Li2SiS3 (Cmc21, orthorhombic) / r²SCAN+rVV10 / mean atomic volume: 19 Å^3/atom